Compound; Space group; Method; Remark; Calculated min. direct gap [eV]
ordered Ge0.9Si0.1; I-4m2, no. 119; HSE06; doubtful: the step to a band edge, which was taken from another method's bands, may not hold here; 0.922
cubic SnTiO3; Pm-3m; HSE06; -; 2.122